Q: What does DFT (r2SCAN) give for the CoFeB₂(100) surface (space group No. 31) (9.0 Å film) (remark: doubtful)?
A: The total magnetic moment per atom is 0.3 μB/atom.